DFT results

At the PBE level, a neutral barium monovacancy in MgCu2-type BaPd<sub>2</sub> (Pd-rich environment, 24 atoms per supercell) (remark: doubtful: it includes the strain energy of another functional's geometry) shows a formation energy of -0.4 eV.
According to PBE, tin incorporated on the indium sublattice in YScInN<sub>3</sub> (Imm2, no. 44) (site fraction 1/5) has a calculated max. energy gap near E<sub>F</sub> of 1.192 eV and a calculated energy gap between occupied and unoccupied states of 0.000 eV.
At the PBEsol level, In2TeS (Pmn21) shows a calculated minimum vertical band gap of 1.124 eV.
According to RPBE+D3, InAlO<sub>3</sub> (R3c, no. 161) has a volume per atom of 11 Å^3/atom.
At the r2SCAN level, ordered FeTe<sub>1.5</sub>S<sub>0.5</sub> (Pm, no. 6) (remark: doubtful: it includes the strain energy of another functional's geometry) shows a ΔH<sub>f</sub> of -0.1 eV atom⁻¹.
At the PBEsol level, the (110) surface of RuRhAl2 (P4/mmm) (10.5 Å film) shows an average DOS within approximately ±0.2 eV of the Fermi level of 0.600 states/eV per atom.
At the r2SCAN level, tantalum incorporated on the hafnium sublattice (next to 4 Al, 6 Hf and 2 Zr) in Hf<sub>2</sub>ZrAl (Pmm2, no. 25) (site fraction 1/16) shows a ΔE<sub>sub</sub> of 0.4 eV.
At the PBEsol level, the (100) surface plane of orthorhombic Ni<sub>3</sub>Sb (t<sub>film</sub> = 8.4 Å) shows a calculated band gap of 0.0 eV.
At the PET-OMAD-S (machine-learned potential) level, a sheet of Hf2SeSTe2 (remark: doubtful: the cell and its end members may not have kept one structure) shows an enthalpy of mixing from the two-dimensional end members HfSeTe and HfSTe of the same structure type of -1.006 meV/atom.
At the PBE level, the (001) surface plane of HfZr<sub>2</sub>N<sub>3</sub> (I4/mmm, no. 139) (t<sub>film</sub> = 6.9 Å) shows an average DOS within approximately ±0.2 eV of the Fermi level of 0.352 states/eV per atom.
According to PET-OMat-S (machine-learned potential), a neutral interstitial hydrogen atom in β-Co (27-atom supercell, elemental reference states) has a formation energy of 0.1 eV.
According to PBEsol, a 2D form of ZrV<sub>2</sub>O<sub>6</sub>H<sub>2</sub> (P-3m1, no. 164) (2-layer stack) has a calculated band gap of 2.6 eV.
At the rev-vdW-DF2 level, the (0001) surface plane of V<sub>3</sub>S<sub>4</sub> (P6<sub>3</sub>/m, no. 176) (t<sub>film</sub> = 8.0 Å) shows a work function Φ of 4.9 eV.
At the PBE level, the (11-20) surface plane of ordered W<sub>0.5</sub>Mo<sub>0.5</sub>N (P3m1, no. 156) (t<sub>film</sub> = 4.4 Å) shows a work function Φ of 3.6 eV.
At the PET-OMat-S (machine-learned potential) level, the (11-20) surface plane of ordered InP<sub>0.5</sub>As<sub>0.5</sub> (P3m1, no. 156) (t<sub>film</sub> = 4.2 Å) shows a surface energy γ of 0.4 J m⁻².
According to PET-MAD-S 1.6 (machine-learned potential), GaAlAs2 (Pmn21) has a ΔH<sub>f</sub> of -0.5 eV atom⁻¹.